Compound & Space group & Functional & Calculated band gap [eV] \\
\hline
PtZn$_{8}$Cd$_{15}$Mg$_{8}$O$_{32}$ & C2/m & r2SCANh & 1.04 \\
Sc$_{2}$TeS$_{2}$ & Immm & r2SCAN+rVV10 & 1.04 \\